First-principles data

The removal of one surface atom as SiH(g) on initially clean Si(111)-(2×2) adatom–rest-atom surface after adsorption of 2.6 H atoms per nm² (surface area of 1.53 nm² per cell) was studied in rev-vdW-DF2//r2SCAN+rVV10 (remark: not checked against measurements; a rebuilt layer, which a real surface needn't reach; an upper bound), where its minimum removal energy over the sites sampled, any ligands coming from the surface equals 5.05 eV.
The removal of one surface atom as PtCl4(g) on initially clean Pt(110) after adsorption of 18.4 Cl atoms per nm² (surface area of 0.87 nm² per cell) was studied in rev-vdW-DF2//r2SCAN+rVV10 (remark: not checked against measurements; a rebuilt layer, which a real surface needn't reach; an upper bound), where its minimum removal energy over the sites sampled, any ligands coming from the surface equals 3.42 eV.
Within rev-vdW-DF2//r2SCAN+rVV10, the removal of one surface atom as Al(g) on initially clean Al(110) after adsorption of 6.7 N atoms per nm² (surface area of 0.90 nm² per cell) (remark: not checked against measurements; a rebuilt layer, which a real surface needn't reach; an upper bound) is found to have a minimum removal energy over the sites sampled, any ligands coming from the surface of 3.82 eV.
The removal of one surface atom as SiF4(g) on Si0.5Ge0.5(100)-(2×1), with one H on each dimer atom, after adsorbing 4.9 HF per nm² (1.23 nm² cell) was studied in RPBE//r2SCAN+rVV10 (remark: not checked against measurements; a rebuilt layer, which a real surface needn't reach; an upper bound; one random arrangement of the alloy), where its minimum removal energy over the sites sampled, any ligands coming from the surface equals 1.73 eV.
Within RPBE//r2SCAN+rVV10, the removal of one surface atom as H2O(g) on hydroxylated monoclinic HfO2(-111), with 2.3 terminal OH and 2.3 bridging OH per nm², after adsorbing 1.5 HF per nm² (1.31 nm² cell) (remark: not checked against measurements; an upper bound) is found to have a minimum removal energy over the sites sampled, any ligands coming from the surface of 0.55 eV.
The removal of one surface atom as Cu(g) on initially clean Cu(110) after adsorption of 11.2 N atoms per nm² (surface area of 0.72 nm² per cell) was studied in RPBE//r2SCAN+rVV10 (remark: not checked against measurements; a rebuilt layer, which a real surface needn't reach; an upper bound), where its minimum removal energy over the sites sampled, any ligands coming from the surface equals 3.00 eV.
The removal of one surface atom as GeF(g) on initially bare Ge(100), with buckled dimers (p(2×2)), after adsorbing 4.7 HF per nm² (1.28 nm² cell) was studied in RPBE//r2SCAN+rVV10 (remark: not checked against measurements; a rebuilt layer, which a real surface needn't reach; an upper bound), where its minimum removal energy over the sites sampled, any ligands coming from the surface equals 3.23 eV.
The removal of one surface atom as NH3(g) on initially bare (101̄0)-oriented AlN after a surface uptake of 4.3 × 10¹⁴ HF/cm² (surface area of 0.93 nm² per cell) was studied in RPBE//r2SCAN+rVV10 (remark: not checked against measurements; an upper bound), where its minimum removal energy over the sites sampled, any ligands coming from the surface equals 5.34 eV.
The removal of one surface atom as GaF3(g) on rearranged form of fluorinated β-Ga2O3(010), with terminal F and bridging F, after replacing 2.9 O per nm² by 2 F each (1.37 nm² cell) was studied in HSE06//r2SCAN+rVV10 (remark: not checked against measurements; a rebuilt layer, which a real surface needn't reach; an upper bound), where its minimum removal energy over the sites sampled, any ligands coming from the surface equals 2.89 eV.
Within r2SCAN+rVV10, the removal of one surface atom as ZnF2(g) on reconstructed fluorinated wurtzite ZnO(101̄0) surface bearing F, after adsorption of 1.5 HF molecules per nm² (surface area of 1.34 nm² per cell) (remark: not checked against measurements; a rebuilt layer, which a real surface needn't reach; an upper bound) is found to have a minimum removal energy over the sites sampled, any ligands coming from the surface of 3.23 eV.
Within RPBE//r2SCAN+rVV10, the removal of one surface atom as GaF3(g) on restructured amorphous InGaZnO₄ surface bearing OH groups following uptake of 5.2 HF per nm² (surface area of 1.16 nm² per cell) (remark: not checked against measurements; a rebuilt layer, which a real surface needn't reach; an upper bound; one patch of a glass that a learned potential made) is found to have a minimum removal energy over the sites sampled, any ligands coming from the surface of 2.56 eV.
Within RPBE//r2SCAN+rVV10, the removal of one surface atom as TiF(g) on F-adsorbed TiN(100) (θ = 5.6 F/nm², initially adsorbate-free surface) (surface area of 0.71 nm² per cell) (remark: not checked against measurements; an upper bound) is found to have a minimum removal energy over the sites sampled, any ligands coming from the surface of 6.60 eV.
Within r2SCAN+rVV10, the removal of one surface atom as H2O(g) on HF/fluorinated In₂O₃(111) (bixbyite, 4.5 HF per nm² adsorbed on a surface with 3.4 bridging F per nm²) (surface area of 1.78 nm² per cell) (remark: not checked against measurements; a rebuilt layer, which a real surface needn't reach; an upper bound) is found to have a minimum removal energy over the sites sampled, any ligands coming from the surface of 1.27 eV.